Q: What does r2SCAN meta-GGA give for interstitial H next to interstitial O in diamond cubic Si (space group Fd-3m) (charge -1) (remark: such values missed their lab check; one k-point can split like atoms by about 0.3 eV; the frozen core may make Si's shifts 10 to 20% too large)?
A: The initial-state Si 2p core-level binding-energy shift relative to the perfect crystal, averaged over 3 atoms 4.0 Å from the defect center is -0.30 eV and the initial-state Si 2p core-level binding-energy shift relative to the perfect crystal, averaged over 3 atoms 4.5 Å from the defect center is -0.41 eV.